Calculated properties

According to r²SCAN, Zr₄PtCu [I422, #97] has a ρ_ph(300 K) in the ab plane of 91.53 μΩ-cm, a phonon resistivity ρ_ph parallel to c at T = 300 K of 63.23 μΩ-cm, an electron-phonon mass enhancement parameter λ of 0.652 and an electron mean free path λ (300 K) of 2.017 nm. According to HSE06, Zn3HgSe4 [Cm] (remark: doubtful: it includes the strain energy of another functional's geometry) has a ΔE_mix vs. P63mc ZnSe and P63mc HgSe of 17.59 meV/atom. According to r²SCAN, Pt₃CuAl₂ [P3m1, #156] (+2.4% equibiaxial strain in (0001)) (remark: without LO-TO splitting) has a highest optical phonon frequency at Γ of 399 cm^-1. At the SevenNet-0 (machine-learned potential) level, RbCo₂P₂ [I4/mmm, #139] (lattice parameters set to CsCo₂P₂ values) (remark: without LO-TO splitting) shows a highest optical phonon frequency at Γ of 336 cm^-1. At the r²SCAN level, SrV₂PdS₈ [P-3, #147] shows an E_form of -0.86 eV/atom. At the SevenNet-0 (machine-learned potential) level, Sc₂CuPdAl₂ [C2/m, #12] shows a Voigt–Reuss–Hill shear modulus of 30.22 GPa, a Young's modulus (Voigt–Reuss–Hill average) of 82.71 GPa, a Poisson's ratio ν_H in the Hill approximation of 0.368, an aggregate compressional wave velocity V_P of 5.313 km/s, a transverse wave speed c_T in a polycrystalline solid of 2.425 km/s and a θ_D^el of 317.1 K. At the LDA level, Sn₄SSe₂Te [Cmmm, #65] shows an E_form of -0.36 eV/atom. According to EAM (force field), TiCu₃ [Pm-3m, #221] has a mean atomic volume of 13.2 Å^3/atom. At the HSE06 level, MgLaScIn [F-43m] (remark: without LO-TO splitting) shows a highest optical phonon frequency at Γ of 215 cm^-1. According to r²SCAN, Mg₂AgAlTe₄ [I-42m, #121] has an effective mass of electrons of 0.17 mₑ. According to RS-DDH, CaAs₂S₄ [R-3m, #166] has a calculated band gap E_g of 1.56 eV. According to HSE06+D3(BJ), In4Se3S [R3m] (at 1.5 GPa) has a calculated minimum direct energy gap of 1.301 eV. According to LDA, In₄NAs₃ [Pmm2, #25] has a N(E) within ~0.4 eV of E_F of 0.080 states/eV per atom. According to r²SCAN, InGa₃P₂As₂ [Pm, #6] (lattice parameters set to InGa₃P₂Sb₂ values) (remark: without LO-TO splitting) has a highest optical phonon frequency at Γ of 299 cm^-1. According to HISS, RuPtO₄ [Cmmm, #65] (+2.4% equibiaxial strain in (001)) (remark: doubtful: the run may have ended in a false, metastable or unconverged electronic or spin state; without LO-TO splitting) has a highest optical phonon frequency at Γ of 789 cm^-1. At the r²SCAN level, Rb2Li2ZnCdSe4 [C222] shows an E_form of -1.24 eV/atom. At the GAM level, CaS₃ [Aea2, #41] shows a lowest zone-center optical phonon frequency (negative if imaginary) of -31.51 cm^-1, a mean clamped-ion dielectric constant of 4.988 and a direction-averaged n(0) of 2.233. According to HSE06, Rb₂TlI₃ [Immm, #71] (-1.5% equibiaxial strain in (001)) has a lowest zone-center optical phonon frequency (negative if imaginary) of 27.42 cm^-1. At the DD-RSH-CAM level, CaO₂ [C2/c, #15] shows a calculated band gap E_g of 7.81 eV. At the r²SCAN level, ordered Al₀.₇₅Ga₀.₂₅ [Pm-3m, #221] shows a crystal density of 3.886 g/cm³, a mean distance to the closest neighbouring atom of 2.834 Å, an a-axis length of 4.008 Å and an average of the 12 shortest interatomic distances from the Al site of 2.834 Å. According to PBEsol, SrCaCdAsSb [Cmc21] (-1% uniaxial strain along [100]) has a mean atomic volume of 28.3 Å^3/atom. At the SevenNet-0 (machine-learned potential) level, NaTaN₂ [R-3m, #166] shows a mean atomic volume of 12.2 Å^3/atom. At the LAK level, ScZr2Ge6 [P6/mmm] shows a N(E) within ~0.2 eV of E_F of 0.507 states/eV per atom. At the MACE-MPA-0+D3(BJ) (machine-learned potential) level, cinnabar-type HgSe (+1.5% equibiaxial strain in (11-20)) shows a lowest zone-center optical phonon frequency (negative if imaginary) of 23.66 cm^-1.